Computed values

## 2×1-reconstructed Si0.5Ge0.5(100) surface, one Cl per dimer atom, etch step (*Ge)GeCl3 → *GeCl + GeCl2(g) (GeCl2 leaving; once the site has reacted with 2 Cl2), initial bond lengths of one Ge at the site: Ge–Cl 2.17, 2.17 and 2.18 Å, Ge–Ge 2.57 Å, 1.22 nm² surface cell
r2SCAN+rVV10 results
remark: includes the strain of a crowded layer; one random arrangement of the alloy
germanium-chlorine distance in the transition-state geometry, for the bond that forms: 3.35 angstrom
Ge-Cl separation at the saddle point (bond broken in the reaction): 2.27 angstrom
Ge-Ge distance at the transition state, a bond that the reaction breaks: 3.21 angstrom
lower bound on the imaginary frequency of the transition state: 59 cm-1